Al4CaPb2Pt2Sr (Amm2) by hybrid DFT (HSE06) → formation energy -0.72 eV atom⁻¹